Mg2ZnCl6 (space group C2/m) | PBE0@PBE | theoretical min. direct gap: 6.970 eV
GaIn3As4 (space group Pmm2) | DFT-PBEsol (remark: doubtful) | VRH shear modulus G: 27.13 GPa | E_Hill: 70.69 GPa | Poisson's ratio from the Hill-averaged bulk and shear moduli: 0.302 | empirical-model Hv: 4.097 GPa | longitudinal sound velocity v_l (polycrystalline): 4.159 km/s | speed of sound (shear waves, polycrystal): 2.213 km/s
K3CsSe6 (space group Cm) | DFT-PBEsol | E_f: -0.80 eV per atom
NiPt2CoSi2 (space group R3m), at 6 GPa | DFT-r2SCAN | theoretical band-gap energy: 0.00 eV